Simulation summary

crystal; symmetry; system; theory; remark; result
K2Mn3S4; #13; -; r2SCAN; -; "rms displacement of K along the a axis at 298 K 0.164 Å; root-mean-square displacement of potassium atoms along b at 298 K 0.177 Å; r.m.s. amplitude of thermal vibration of K along the c-axis at T = 298 K 0.164 Å; rms displacement of Mn along the a axis at 298 K 0.120 Å; root-mean-square displacement of manganese atoms along b at 298 K 0.113 Å; r.m.s. amplitude of thermal vibration of Mn along the c-axis at T = 298 K 0.114 Å"
GaPOS3; P1; -; r2SCAN; -; "maximum longitudinal piezoelectric stress coefficient 0.20 C m⁻²; maximum longitudinal piezoelectric strain coefficient 4.9 pC/N; max. shear d coefficient 12.7 pC/N; magnitude of dh 2.9 pC/N; piezoelectric voltage constant g33 maximized over crystal orientation 85.1 mV m/N; maximum piezoelectric coupling k² for the thickness mode 1.0 %"
Ga2O4Sr; #14; at T = 300 K; r2SCAN; -; "ω at 50% κph accumulation (100 nm grains) 46 cm-1; ω at 90% κph accumulation (100 nm grains) 210 cm-1"
Mn3O14P4Sr; #14; at T = 300 K; r2SCAN+U; -; "third-order force as a percentage of the second-order force for classical thermal displacements 13; percentage contribution of four-phonon processes to the scattering of heat-carrying phonons 7; wave-like tunneling share of κL in percent 19"
O7Sr2Ta2; #36; holes; r2SCAN + SOC; -; "peak τ-scaled power factor σS²/τ at 300 K 13 ×10¹⁰ W/(m K² s); peak τ-scaled power factor σS²/τ at 600 K 27 ×10¹⁰ W/(m K² s); peak τ-scaled power factor σS²/τ at 900 K 36 ×10¹⁰ W/(m K² s)"
hP12-B2W; -; -; r2SCAN; -; "temperature coefficient of resistivity at 300 K 0.43 % per K; volume resistivity at 77 K 1.3 uOhm cm; electrical resistivity ρ at 300 K of a 8 nm wire oriented along the most favourable of the three axes 15 uOhm cm; current-weighted carrier mean free path ℓ (300 K) 11 nm; Drude momentum relaxation time at 300 K 13 fs; electronic thermal conductivity κe at 300 K estimated using the Wiedemann-Franz law 64 W/m·K"
F2Ge2O; #12; holes; r2SCAN + SOC; -; "peak τ-scaled power factor σS²/τ at 300 K 18 ×10¹⁰ W/(m K² s); peak τ-scaled power factor σS²/τ at 600 K 37 ×10¹⁰ W/(m K² s); peak τ-scaled power factor σS²/τ at 900 K 49 ×10¹⁰ W/(m K² s)"
AgCuGeHgS4; #82; at T = 300 K; r2SCAN; -; "50% thermal conductivity accumulation frequency 23 cm-1; 90% thermal conductivity accumulation frequency 97 cm-1"
CdSe2Zn; #8; -; HSE06 + SOC; -; number density of carriers of each sign without doping at 900 K 3.5e+14 per cm³
Cu2Mg3O12P3; #15; -; r2SCAN; without LO-TO splitting; maximum zone-center phonon frequency (no LO-TO splitting) 1125 cm-1
BInS2; #166; -; r2SCAN; -; max. polar LO freq. 752 cm-1
AlRhY4; #216; -; r2SCAN; -; "F_vib(50 K) 24 meV/atom; F_vib(100 K) 19 meV/atom; F_vib(200 K) -5 meV/atom; F_vib(298 K) -39 meV/atom; F_vib(600 K) -190 meV/atom; F_vib(1000 K) -449 meV/atom"